DFT results

With HSE06 on r²SCAN geometries, we obtain for an O atom (bonded to 2 Ga and 1 Zn at 1.83 to 1.98 Å) in low-density a-InGaZnO₄ model with ρ = 5.24 g·cm⁻³ (defect-free, melt-quenched sample 7) (remark: such values missed their lab check; a learned potential made the glass) a ¹⁷O quadrupole coupling constant (C_Q) of 5.78 MHz.
With LAK on r²SCAN geometries, we obtain for an O atom (bonded to 2 Ga and 1 Zn; 3.11 Å from the defect) at interstitial H (charge +1; as a hydroxyl; nearest metals Ga at 2.3 Å, Zn at 2.3 Å, Ga at 2.4 Å, Ga at 2.6 Å and Zn at 2.8 Å) in amorphous oxide of Ga and Zn in the atomic ratio 1:1 (remark: such values missed their lab check; a learned potential made the glass) a ¹⁷O quadrupole coupling constant (C_Q) of 4.26 MHz.